First-principles data

Formula; Space group; Theory; Lattice parameter a [Å]; Mass per unit volume [g/cc]; Mean NN distance [Å]; Average nearest-neighbor distance around N (CN = 6) [Å]; measured
cubic AlN; No. 225; r²SCAN; 4.038; 4.135; 2.019; 2.019; "a = 4.04 Å (rocksalt); AlN (wurtzite, P63mc): density 3.3 g/cm³ (298 K)"